Calculated properties

GGA-PBEsol predicts that a neutral Ir-on-Te antisite in Zr6IrTe2 (P31m) (27-atom cell) has a density of states within about 0.4 eV of the Fermi level of 0.838 states/eV per atom.
GGA-PBEsol predicts that a chalcopyrite ZnSiSb2(1 1 0) slab (t_film = 8.5 Å) has an ionization potential of 4.62 eV.
r2SCAN+rVV10 gives a sheet of InSnSe3 (P-31m) (1 layer) an electron affinity of 4.70 eV.
HSE gives Sc2Co3Sn2 (Cm) a calculated band gap of 0.00 eV.